Calculated properties

HSE06 gives AgCuHgGeS4 [I-4] an average electron effective mass of 0.15 m_e.
PBEsol predicts that Mg3CdO4 [Pmm2] has an average electron effective mass of 0.29 m_e.